First-principles data

Crystal & Space group & Theory & Calculated minimum vertical band gap [eV] \\
\hline
InAl3As4 & R3m & LDA & 0.934 \\